Calculated properties

Compound; System; Functional; Remark; Result
thermal ALD of TiSi2 on Si/Ti-terminated C54-TiSi2(131) (axes a < b < c) from TiCpCl3, then SiH4, then H2; doses: 10 Pa for 2 s then 100 Pa for 10 s then 100 Pa for 10 s, with 5 s purges; a mean-field microkinetic model on r2SCAN+rVV10//rev-vdW-DF2 (worse than guessing on published processes); "this model missed its lab check; the model has no sink for the precursor's carbon, so any that stays limits growth; some by-products' volatility is assumed; saturation is unsure, as dense layers rebuild the surface; no growth of TiSi2, with solid SiC favoured; that may be false, as this functional puts deposition too far uphill"; "net Si growth per cycle (100 °C) 0.00 atoms/nm²; net Ti growth per cycle (100 °C) 0.00 atoms/nm²; net Si growth per cycle (200 °C) 0.00 atoms/nm²; net Ti growth per cycle (200 °C) 0.00 atoms/nm²; net Si growth per cycle (300 °C) 0.00 atoms/nm²; net Ti growth per cycle (300 °C) 0.00 atoms/nm²"
thermal ALD of TiSi on Si-terminated TiSi(210) (axes b < c < a) from TiCpCl3, then SiH3CH3; doses: 10 Pa for 2 s then 100 Pa for 10 s, with 5 s purges; a mean-field microkinetic model on RPBE//rev-vdW-DF2 (worse than guessing on published processes); "this model missed its lab check; the model has no sink for the precursor's carbon, so any that stays limits growth; some by-products' volatility is assumed; no growth of TiSi, with solid SiC favoured; that may be false, as this functional puts deposition too far uphill"; "net Si growth per cycle (200 °C) 0.00 atoms/nm²; net Ti growth per cycle (200 °C) 0.00 atoms/nm²; net Si growth per cycle (300 °C) 0.0097 atoms/nm²; net Ti growth per cycle (300 °C) 0.00 atoms/nm²"